DFT results

formula & case & theory & remark & result \\
\hline
amorphous N$_{57.14}$Si$_{42.86}$ & $\mathrm{Pt_{i}}$ defect, site-averaged & hybrid DFT (HSE06) & this method failed its lab check in oxides; a learned potential made the glass & U_eff (q = +1) -0.01 eV; U_eff (q = 0) 2.72 eV \\
amorphous (ZnO)$_{0.75}$(SnO$_{2}$)$_{0.25}$ & - & r2SCAN+rVV10 & a learned potential made the glass & volumetric mass density 5.89 g/cm³ \\
amorphous Zn$_{20}$Sn$_{20}$O$_{60}$ (at.%) & $\mathrm{La_{Sn}}$ defect, site-averaged & DFT (r2SCAN) & the same calculation in HSE06 failed its lab check; a learned potential made the glass & transition level ε(0/-) measured from the VBM 0.18 eV \\
amorphous Al$_{25}$Hf$_{12.5}$O$_{62.5}$ (at.%) & $\mathrm{Rh_{Al}}$ defect & hybrid DFT (HSE06) & this method missed its lab check; a learned potential made the glass & SD of vertical charge transition level from E$_{VBM}$ across defect sites (q: +1 → 0) 0.38 eV; SD of vertical charge transition level from E$_{VBM}$ across defect sites (q: 0 → +1) 0.21 eV; SD of vertical charge transition level from E$_{VBM}$ across defect sites (q: 0 → -1) 0.47 eV; SD of vertical charge transition level from E$_{VBM}$ across defect sites (q: -1 → 0) 0.35 eV; SD of vertical charge transition level from E$_{VBM}$ across defect sites (q: -1 → -2) 0.35 eV; SD of vertical charge transition level from E$_{VBM}$ across defect sites (q: -2 → -1) 0.72 eV \\